DFT results

When Sr on Al's site in GaAl3P4 in P-43m (an ordered alloy) is calculated with hybrid DFT (HSE06), the nearest-neighbour Sr–P distance, charge state +1 is 2.82 Å, the displacement of Sr from the lattice site in charge state +1 is 0.49 Å, the nearest-neighbour Sr–P distance, charge state 0 is 2.78 Å and the displacement of Sr from the lattice site in charge state 0 is 0.41 Å.